r2SCAN+rVV10 run on TiCl₂ in #42, +1% (010) biaxial strain, out-of-plane dimension fixed (remark: doubtful) finished: effective mass of electrons = 1.25 m₀
vdW-DF-cx run on ramsdellite-type TiO₂ finished: effective mass of electrons = 2.29 m₀ [measured: TiO2 (anatase, I41/amd): electron mass = 1 m_e (approximate)]
GLLB-SC run on rock-salt CaO in Fm-3m, -3.6% biaxial strain in the (110) plane finished: effective mass of electrons = 0.62 m₀ [measured: unstrained CaO (phase not stated): electron mass = 0.68 m_e (700 to 800 K, polaron, Hall mobility)]
HSE06+D3(BJ) run on SnO in Pmn21, -1% biaxial strain in the (100) plane finished: effective mass of electrons = 0.29 m₀
r2SCAN+rVV10 run on Mo₂AgAlO₈ in #164, constrained to the ScAgMo₂O₈ lattice finished: effective mass of electrons = 2.15 m₀
LMBJ run on PdRb₂O₂ in #71 finished: effective mass of electrons = 2.31 m₀
LDA run on InAlS3 in P63/mmc, +2% biaxial strain in the (10-10) plane finished: effective mass of electrons = 0.13 m₀
PBEsol run on TiAg₂MgSe₄ in #82 (remark: doubtful) finished: effective mass of electrons = 0.97 m₀